| crystal | symmetry | system | functional | remark | result | experimental value |
|---|---|---|---|---|---|---|
| AuCu | R-3m | - | BLYP | doubtful: it includes the strain energy of another functional's geometry | ΔH_f 0.11 eV per atom | AuCu (AuCu I, P4/mmm): formation enthalpy = -17.9 kJ/mol, or -0.0929 eV/atom (298 K) |
| rhombohedral BaSrPtSi | R3m | (11-20) face, film 6.4 angstroms in thickness | GGA-PBEsol | - | electron work function 2.79 eV | - |
| tetragonal Cs2IrClBr5 | I4mm | (100) face, film 3.7 angstroms in thickness | DFT-LDA | - | magnetic moment per atom 0.11 μB per atom | - |
| orthorhombic Zr5C4N | Immm | - | SG4 | - | mean density of states in a window of roughly ±0.2 eV centred on E_F 0.176 states/eV per atom | - |
| monoclinic HfPt2S2Se4 | C2/m | isolated sheet, 2-layer | HISS+SOC | - | m_e* 0.79 m₀ | - |
| SrV2O6 | C2/m | K substituting for Sr, 1 in 6 | DD-PBE0 | - | calculated largest eigenvalue gap in the neighborhood of the Fermi level 3.262 eV; net spin magnetisation per cell 1 Bohr magnetons; maximum local spin moment 0.242 Bohr magnetons | - |
| monoclinic Sc3As2Te | C2/m | - | GGA-PBEsol | - | volume 21.3 A^3/atom | - |
| trigonal BaTiP2S8 | P-3 | arsenic atom occupying a phosphorus lattice site (As_P), 1-in-6 replacement | vdW-DF-cx | - | calculated largest eigenvalue gap in the neighborhood of the Fermi level 0.713 eV; calculated highest occupied to lowest unoccupied eigenvalue gap 0.713 eV | - |
| rhombohedral CuHfNS | R-3m | - | HSE12 | - | calculated smallest valence-to-conduction band gap at the same k-point 3.207 eV | - |
| rhombohedral LaRh2CoGa4 | R-3m | - | GGA-PBEsol | - | ΔH_f -0.62 eV per atom | - |
| orthorhombic ZrI2Cl | Amm2 | tellurium atom occupying an iodine lattice site (Te_I) (site 2 of 3), 1-in-16 replacement | rVV10 | - | substitutional energy 0.61 eV | - |
| cubic CoNiAs | F-43m | (110) face, film 9.5 angstroms in thickness | r2SCAN+rVV10 | - | electron work function 4.81 eV | - |
| tetragonal ordered LaNiGe0.5Si0.5 | P4mm | gallium atom occupying a silicon lattice site (Ga_Si), 1-in-4 replacement | r2SCAN-L | doubtful: it includes the strain energy of another functional's geometry | substitutional energy 0.31 eV | - |
| Cu2CdSiSe3Te | Cm | (010) surface, 12.3 Å film | HSEsol | - | conduction band minimum below the vacuum level 4.05 eV | - |
| PdSe (palladium monoselenide) | - | (11-20) slab, around 11 Å in thickness | r2SCAN meta-GGA | - | electron work function 5.29 eV | - |
| orthorhombic GaTaO4 (gallium orthotantalate) | Pbcn | (010) face, film 17.4 angstroms in thickness | GGA-PBEsol | - | ionization potential 7.02 eV | - |